gas-phase reaction HfCpCl3 + C6H5OH → Hf(OC6H5)Cl3 + CpH, second reactant: a molecular model of a phenolic hydroxyl; surface modeled: an oxidised carbon mask, or a resist
functional: ωB97X-D3(BJ)
entropy change from separated reactants to the transition state on the singlet potential energy surface at 298 K and 1 bar: -186.0 J/(mol K)
ΔE_ZPE (singlet TS minus separated reactants): -13.9 kJ mol⁻¹

gas-phase oxidative addition Ir(C2H4)Cp + H2O → IrH(C2H4)Cp(OH)
functional: ωB97X-D3(BJ)
entropy change from separated reactants to the transition state on the singlet potential energy surface at 298 K and 1 bar: -157.4 J/(mol K)
ΔE_ZPE (singlet TS minus separated reactants): 2.6 kJ mol⁻¹

gas-phase reaction MoO2Br2 + B(OH)(OSiH3)2 → MoO(OB(OSiH3)2)(OH)Br2, second reactant: a molecular model of boron's hydroxyl; surface modeled: silica
functional: ωB97X-D3(BJ)
entropy change from separated reactants to the transition state on the singlet potential energy surface at 298 K and 1 bar: -185.3 J/(mol K)
ΔE_ZPE (singlet TS minus separated reactants): -9.1 kJ mol⁻¹

the gas-phase reaction HfCpCl3 + Si(CH3)(OSiH3)3 → Hf(CH3)Cl3 + Si(OSiH3)3(cyclo[CHCHCHCHCH]), second reactant: a molecular model of a methyl; surface modeled: a low-k organosilicate
functional: ωB97X-D3(BJ)
remark: another of the model's groups binds in the highest saddle, which may lie too low
entropy change from separated reactants to the transition state on the singlet potential energy surface at 298 K and 1 bar: -242.0 J/(mol K)
ΔE_ZPE (singlet TS minus separated reactants): 3.0 kJ mol⁻¹

gas-phase ligand-exchange reaction Si(CH3)4 + Si2H6 → SiH(CH3)3 + CH3SiH2SiH3
functional: ωB97X-D3(BJ)
entropy change from separated reactants to the transition state on the singlet potential energy surface at 298 K and 1 bar: -155.2 J/(mol K)
ΔE_ZPE (singlet TS minus separated reactants): 8.8 kJ mol⁻¹

gas-phase ligand-exchange reaction Si(CH3)4 + SiH2Cl2 → SiCl(CH3)3 + SiH2ClCH3
functional: ωB97X-D3(BJ)
entropy change from separated reactants to the transition state on the singlet potential energy surface at 298 K and 1 bar: -174.4 J/(mol K)
ΔE_ZPE (singlet TS minus separated reactants): 8.4 kJ mol⁻¹

gas-phase reaction SiCl3(CH2CH2CH3) + cyclo[CH2SiH2CH2SiH2] → SiCl2(CH2CH2CH3)(CH2SiH2CH2SiH2Cl), second reactant: a molecular model of a carbosilane ring of two Si; surface modeled: a low-k organosilicate
functional: ωB97X-D3(BJ)
entropy change from separated reactants to the transition state on the singlet potential energy surface at 298 K and 1 bar: -196.6 J/(mol K)
ΔE_ZPE (singlet TS minus separated reactants): 9.2 kJ mol⁻¹

gas-phase reaction MoO2Br2 + SiCl(OSiH3)3 → MoO2BrCl + SiBr(OSiH3)3, second reactant: a molecular model of a chloride; surface modeled: silica
functional: ωB97X-D3(BJ)
entropy change from separated reactants to the transition state on the singlet potential energy surface at 298 K and 1 bar: -239.4 J/(mol K)
ΔE_ZPE (singlet TS minus separated reactants): 5.0 kJ mol⁻¹

gas-phase conversion of HfCl4 to Hf(SiHCl2)Cl3 via silylation by SiH2Cl2 with release of HCl
functional: ωB97X-D3(BJ)
entropy change from separated reactants to the transition state on the singlet potential energy surface at 298 K and 1 bar: -158.8 J/(mol K)
ΔE_ZPE (singlet TS minus separated reactants): -4.6 kJ mol⁻¹

gas-phase insertion Si(CH3)3(N(CH3)2) + SiCl2 → CH3N(CH3)Si(CH3)2SiCl2CH3
functional: ωB97X-D3(BJ)
entropy change from separated reactants to the transition state on the singlet potential energy surface at 298 K and 1 bar: -208.3 J/(mol K)
ΔE_ZPE (singlet TS minus separated reactants): 7.8 kJ mol⁻¹

gas-phase oxidative-addition pathway from RuCl2(CO)2 + NH3 to RuH(NH2)Cl2(CO)2
functional: ωB97X-D3(BJ)
entropy change from separated reactants to the transition state on the singlet potential energy surface at 298 K and 1 bar: -156.0 J/(mol K)
ΔE_ZPE (singlet TS minus separated reactants): -0.2 kJ mol⁻¹

the gas-phase abstraction GaF3 + SiH3 → GaF2 + SiH3F
functional: ωB97X-D3(BJ)
entropy of activation at 298 K and 1 bar (doublet pathway, from separated reactants): -140.1 J/(mol K)
change in zero-point energy on going from the free reactants to the doublet transition state: 8.3 kJ mol⁻¹

abstraction AlH(CH3)2(g) + NH2(g) → Al(CH3)2(g) + NH3(g)
functional: ωB97X-D3(BJ)
entropy of activation at 298 K and 1 bar (doublet pathway, from separated reactants): -154.8 J/(mol K)
change in zero-point energy on going from the free reactants to the doublet transition state: 14.5 kJ mol⁻¹

the gas-phase protolysis Cu(acac)2 + N2H4 → Cu(NH2NH)(acac) + Hacac, Hacac: acetylacetone (enol), acac: acetylacetonate
functional: ωB97X-D3(BJ)
entropy of activation at 298 K and 1 bar (doublet pathway, from separated reactants): -158.5 J/(mol K)
change in zero-point energy on going from the free reactants to the doublet transition state: -8.1 kJ mol⁻¹